First-principles data

SCAN+rVV10 predicts that BaMgNa₂V₂O₈ (space group P3̄, #147) has a formation energy of -2.89 eV/atom. r²SCAN gives ordered Hg₀.₅Cd₀.₅Se (space group R3m, #160) (remark: without LO-TO splitting) a highest zone-center phonon of 186 cm-1. HSE06+D3(BJ) predicts that ZrTiSe₂Te₂ (space group P3m1, #156) has a volume of 24.2 Å³/atom. HSE predicts that Au₂PdCuIn₂ (space group C2, #5) has a density of states within about 0.2 eV of the Fermi level of 0.318 states/eV per atom.